Simulation summary

| Crystal | System | Method | Intrinsic atomic orbital charge on Ca [e] | Intrinsic atomic orbital charge on the citrate ligand [e] | Mean intrinsic atomic orbital charge per water ligand [e] | Intrinsic atomic orbital charge on the most positive H [e] |
|---|---|---|---|---|---|---|
| [Ca(C$_6$H$_6$O$_7$)(H$_2$O)$_5$] (solvent: water) | dodecahedral, singlet, ligand bound by 1 alcohol OH and 2 carboxyl O, protonated at carboxyl O and coordinated alcohol O; ligand, in any protonation state: citrate | ωB97M-V/SMD//B3LYP-D4 with no outer waters | 1.75 | -1.85 | 0.02 | 0.426 |